formula & system & theory & remark & log10 of the net rate per site in s⁻¹ at 150 °C, ignoring competing reactions & log10 of the net rate per site in s⁻¹ at 250 °C, ignoring competing reactions & log10 of the net rate per site in s⁻¹ at 350 °C, ignoring competing reactions \\
\hline
non-crystalline SiO2 with 4.1 surface OH groups per square nanometer & reaction O-H* + Ru(dmbd)(CO)3 → O-Ru(CO)3(dmbd·H)* (Ru(dmbd)(CO)3 = tricarbonyl(2,3-dimethylbutadiene)ruthenium) at a full inhibitor layer of butylphosphonic acid (bound by BuPO3H2 + OH* → PC4H10O3* + H2O; 3.4 per nm²), less one molecule per cell,, surface cell area 1.45 nm², p = 10 Pa & transition-state theory on optB88-vdW//r2SCAN+rVV10 & not checked against measurements; an unconfirmed saddle; one patch of a glass that a learned potential made; the product can fall back, so it assumes a further step that takes 1 s; the slab has a lower form; with estimated vibrations & -13.1 & -13.3 & -13.4 \\